Simulation summary

Task: estimate the HSE06 result for Sr2LuNbO6 (space group Fm-3m, no. 225).
Answer: calculated min. direct gap 4.55 eV

Task: estimate the HSE06 result for Ba3Hf2ZrO9 (space group P6_3/mmc, no. 194).
Answer: calculated min. direct gap 4.94 eV, calculated fundamental gap including spin–orbit effects 4.93 eV, crystal density 7.30 g/cm3 and formation energy with respect to competing phases 62 meV atom⁻¹

Q: What does HSE06 give for Y7ScO12 (space group I2_12_12_1, no. 24)?
A: The calculated min. direct gap is 5.75 eV.

Q: What does PBE give for Na2ZnSn5 (space group I-42d)?
A: The calculated min. direct gap is 0.47 eV.